| formula | case | method | remark | A_iso(¹¹⁵In) [MHz] | ¹¹⁵In hyperfine coupling tensor principal component (smallest in magnitude) [MHz] | principal value of A(¹¹⁵In) with the second-largest magnitude [MHz] | principal ¹¹⁵In hyperfine coupling constant of greatest magnitude [MHz] |
|---|---|---|---|---|---|---|---|
| amorphous InGaZnO₄ with a low mass density of 5.53 g cm⁻³ | In atom (neighbours O at 2.09, 2.15, 2.16 and 2.16 Å; nearest metal Zn at 2.91 Å; 1.85 Å from the defect) with the most spin in its sphere at an O vacancy (charge +1; the missing O was bonded to 3 In and 1 Zn; nearest metals In at 1.9 Å, Zn at 2.2 Å, In at 2.5 Å, In at 2.8 Å and In at 2.9 Å) | LAK on r2SCAN geometries | not checked against measurements; a learned potential made the glass; the isotropic part lacks core polarization; this form is never the stable one in HSE06 | 2369 | 2293 | 2297 | 2516 |
| amorphous In-Ga-Zn-O (In:Ga:Zn = 1:1:2) | In atom (neighbours O at 2.16, 2.19, 2.21, 2.21, 2.25 and 2.31 Å; nearest metal Zn at 3.04 Å; 4.95 Å from the defect) at an O vacancy holding one H (charge 0; as H on metal; the missing O was bonded to 1 In and 3 Zn; nearest metals Zn at 1.7 Å, In at 1.9 Å, Zn at 2.1 Å, Zn at 2.6 Å and Zn at 3.5 Å) | LAK on r2SCAN geometries | not checked against measurements; a learned potential made the glass; it may ionize in a larger cell; the isotropic part lacks core polarization; this form is never the stable one in HSE06 | 133 | 130 | 131 | 139 |
| amorphous In-Ga-Zn oxide (In:Ga:Zn = 1:1:4) | In atom (neighbours O at 2.12, 2.15, 2.18 and 2.22 Å; nearest metal Zn at 3.06 Å; 1.7 Å from the defect) with the most spin in its sphere at an O vacancy (charge +1; the missing O was bonded to 2 In and 2 Zn; nearest metals In at 1.7 Å, Zn at 2.0 Å, Zn at 2.3 Å, Ga at 3.0 Å and In at 3.1 Å) | LAK on r2SCAN geometries | not checked against measurements; a learned potential made the glass; the isotropic part lacks core polarization; this form is never the stable one in HSE06 | 2398 | 2314 | 2320 | 2561 |
| amorphous In-Ga-Zn-O (In:Ga:Zn = 1:2:1) | In atom (neighbours O at 2.12, 2.15, 2.21, 2.22, 2.27 and 2.27 Å; nearest metal Ga at 2.99 Å; 4.83 Å from the defect) at an O vacancy (charge +1; the missing O was bonded to 2 Ga and 1 Zn; nearest metals Ga at 1.6 Å, Zn at 2.6 Å, Ga at 2.7 Å, Ga at 2.9 Å and Ga at 3.1 Å) | HSE06 on r2SCAN geometries | not checked against measurements; a learned potential made the glass; this method's Ga and In couplings were 30 to 70% too small in two measured radicals; the isotropic part lacks core polarization; this form is never the stable one in HSE06 | 65.3 | 63.2 | 63.5 | 69.1 |